DFT results

Compound	Symmetry	Method	Remark	Enthalpy of formation [eV per atom]
ZrTaV2Ge2 (zirconium tantalum vanadium germanide)	No. 99	r²SCAN-L	doubtful: it includes the strain energy of another functional's geometry	-0.5